## rhombohedral Li<sub>8</sub>ZrO<sub>6</sub> [R-3, #148]
HSE06@PBE results
calculated E<sub>g</sub>^dir: 7.238 eV

## Cs2TaNbO6 [P4/mmm]
GGA-PBE results
calculated E<sub>g</sub>^dir: 1.393 eV

## 3R-MoS2 [R3m]
GLLB-SC results
calculated E<sub>g</sub>^dir: 2.097 eV

## ScBiIn2O6 [P-3m1]
GGA-PBEsol results
calculated E<sub>g</sub>^dir: 2.081 eV

## ZrTiCo2Bi2 [P-4m2], on the lattice of ZrTiCo2Sb2
GW (G₀W₀@PBE) results
calculated E<sub>g</sub>^dir: 1.497 eV

## tetragonal ordered SrZr<sub>0.5</sub>Ti<sub>0.5</sub>O<sub>3</sub> [I4/m, #87]
GGA-PBEsol results
calculated E<sub>g</sub>^dir: 2.696 eV

## vacancy-ordered double perovskite Rb<sub>2</sub>SnBr<sub>6</sub>
r2SCAN0 results
calculated E<sub>g</sub>^dir: 3.278 eV

## hexagonal GeMgSeTe [P-6m2, #187]
SCAN results
calculated E<sub>g</sub>^dir: 0.956 eV